{"formula": "ZrNiSi2", "sg": "Cmcm", "case": "(111) surface, no spin", "xc": "r2SCAN meta-GGA", "WF [eV]": 4.30}
{"formula": "BaIn6", "sg": "P4/nbm", "case": "(210) slab", "xc": "r2SCAN meta-GGA", "WF [eV]": 3.43}
{"formula": "Co2N", "sg": "Pnnm", "case": "(211) slab", "xc": "r2SCAN meta-GGA", "WF [eV]": 4.58}
{"formula": "antiperovskite Fe3NiN", "case": "(100) slab", "xc": "r2SCAN meta-GGA", "WF [eV]": 4.26}
{"formula": "Mn2RuAl3", "sg": "Pmma", "case": "(100) slab", "xc": "r2SCAN meta-GGA", "WF [eV]": 4.70}
{"formula": "MgCoGa", "sg": "Imma", "case": "(110) slab", "xc": "DFT (PBEsol)", "WF [eV]": 4.00}
{"formula": "NbMo5", "sg": "Cmmm", "case": "(111) slab", "xc": "r2SCAN meta-GGA", "WF [eV]": 3.89}
{"formula": "SrCo2GeN", "sg": "Cmcm", "case": "(110) surface", "xc": "r2SCAN meta-GGA", "WF [eV]": 2.35}
{"formula": "ω-Zr", "sg": "P6/mmm", "case": "(11-21) slab", "xc": "r2SCAN meta-GGA", "WF [eV]": 3.39, "expt.": "Zr (phase not stated): work function 4.13 eV (Richardson plot, A = 330 A/cm2/K2, thermionic emission)"}
{"formula": "TiSi2-type TiGe2", "case": "(001) slab", "xc": "r2SCAN meta-GGA", "WF [eV]": 4.15}
{"formula": "Ti2NbZn", "sg": "F-43m", "case": "(110) surface", "xc": "r2SCAN meta-GGA", "WF [eV]": 3.64}
{"formula": "Cu2SnSeS2", "sg": "Cmc21", "case": "(010) slab", "xc": "r2SCAN+rVV10", "WF [eV]": 5.20}
{"formula": "MnGaAl", "sg": "P4/nmm", "case": "(111) slab", "xc": "r2SCAN meta-GGA", "WF [eV]": 4.35}
{"formula": "Rh2CuZn3", "sg": "Cmmm", "case": "(131) slab", "xc": "r2SCAN meta-GGA", "WF [eV]": 4.64}
{"formula": "WRu5Si4", "sg": "P4/mmm", "case": "(110) slab", "xc": "r2SCAN meta-GGA", "WF [eV]": 4.84}
{"formula": "V3N2", "sg": "R-3c", "case": "(11-26) slab", "xc": "r2SCAN meta-GGA", "WF [eV]": 3.81}
{"formula": "AcNiGa3", "sg": "I4mm", "case": "(110) slab, no spin", "xc": "r2SCAN meta-GGA", "WF [eV]": 3.64}
{"formula": "CrMnSi2", "sg": "P21", "case": "(101) slab", "xc": "r2SCAN meta-GGA", "WF [eV]": 5.08}
{"formula": "Ti3ZnN", "sg": "Cmcm", "case": "(010) slab", "xc": "r2SCAN meta-GGA", "WF [eV]": 4.00}
{"formula": "Ti2NbPd", "sg": "P4/mmm", "case": "(110) slab", "xc": "r2SCAN meta-GGA", "WF [eV]": 4.20}
{"formula": "Ca5Sb3O", "sg": "I4/mcm", "case": "(112) slab", "xc": "r2SCAN meta-GGA", "WF [eV]": 2.94}
{"formula": "Ti4Cr2Ge5", "sg": "Ibam", "case": "(010) surface", "xc": "r2SCAN meta-GGA", "WF [eV]": 4.41}
{"formula": "Zr2CuGeSi3", "sg": "Cmcm", "case": "(171) slab", "xc": "r2SCAN meta-GGA", "WF [eV]": 4.38}
{"formula": "TaCu3", "sg": "P4/mmm", "case": "(102) slab", "xc": "r2SCAN meta-GGA", "WF [eV]": 4.62}
{"formula": "C14 TiZn2", "sg": "P63/mmc", "case": "(10-10) slab", "xc": "r2SCAN meta-GGA", "WF [eV]": 4.41}
{"formula": "Pd2Au3", "sg": "Cmcm", "case": "(100) slab", "xc": "r2SCAN meta-GGA", "WF [eV]": 5.38}
{"formula": "Mg3In", "sg": "P63/mmc", "case": "(10-10) slab", "xc": "DFT-LDA", "WF [eV]": 4.03}
{"formula": "MnFeGa", "sg": "P63/mmc", "case": "(10-13) surface", "xc": "r2SCAN meta-GGA", "WF [eV]": 4.18}
{"formula": "ZrTi3", "sg": "P63/mmc", "case": "(10-12) slab", "xc": "r2SCAN meta-GGA", "WF [eV]": 3.58}
{"formula": "cementite (Fe3C)", "case": "(001) slab", "xc": "r2SCAN meta-GGA", "WF [eV]": 4.51}
{"formula": "Ce3OsSi", "sg": "Fmmm", "case": "(110) slab", "xc": "r2SCAN meta-GGA", "WF [eV]": 2.85}
{"formula": "half-Heusler LiInGe", "sg": "F-43m", "case": "(110) surface", "xc": "r2SCAN meta-GGA", "WF [eV]": 3.76}